formula  space group  case  method  result
YRu3B2  P6/mmm  -  LDA (VWN)  density of states within about 0.4 eV of the Fermi energy 0.679 states/eV per atom
Ag  Fm-3m  -  PBE  density of states within about 0.4 eV of the Fermi energy 0.288 states/eV per atom
HfScN2  P4/nmm  2 + 2 superlattice  PBE  density of states within about 0.4 eV of the Fermi energy 0.226 states/eV per atom
RuC2  Pmmn  on the lattice of RuB2  PBEsol  density of states within about 0.4 eV of the Fermi energy 0.401 states/eV per atom; Drude ħω_p (rms average over x, y and z) 6.696 eV; direction-averaged ρλ 7.557 10⁻¹⁶ Ω m²
hexagonal Zr3YB8  P6/mmm, hexagonal  -  PBEsol  density of states within about 0.4 eV of the Fermi energy 0.154 states/eV per atom; Voigt–Reuss–Hill shear modulus 224.8 GPa; Hill-averaged Young's modulus 508.5 GPa; elastic stiffness coefficient c11 540.3 GPa; elastic stiffness coefficient c12 47.15 GPa; elastic stiffness coefficient c13 118.5 GPa
rhombohedral ZnY  R-3m, rhombohedral  -  PBEsol  density of states within about 0.4 eV of the Fermi energy 0.916 states/eV per atom; Voigt–Reuss–Hill shear modulus 33.64 GPa; Hill-averaged Young's modulus 86.33 GPa; largest normal-mode wavenumber at the simulation cell's Brillouin-zone center 155.2 cm^-1; VRH Poisson's ratio 0.283; isotropic aggregate V_P 4.351 km/s
tetragonal AlTa  P4/mmm, tetragonal  -  PBE  density of states within about 0.4 eV of the Fermi energy 0.428 states/eV per atom
cubic titanium(II) hydride  -  -  PBEsol  density of states within about 0.4 eV of the Fermi energy 0.458 states/eV per atom; elastic stiffness coefficient c11 127.6 GPa; elastic stiffness coefficient c12 164.8 GPa; elastic stiffness coefficient c44 -13.63 GPa